Computed values

Compound	Space group	Case	Theory	Result
CSi₂	Imma, No. 74	-	r²SCAN	density of states N(E) averaged over approximately E_F ± 0.2 eV 0.269 states/eV per atom
Mg₂CdZn₃O₆	Cm, No. 8	point defect Li_{Mg} (site 2 of 2), substituted fraction x = 1/6	r²SCAN	substitution energy 3.54 eV
Pb₂SeS	C2/m, No. 12	-	PBEsol	volume per atom 27.1 Å³ per atom
Re₂N	P6₃/mmc, No. 194	(101̄0) surface plane, 7.4 Å slab	PBEsol	workfunction 5.37 eV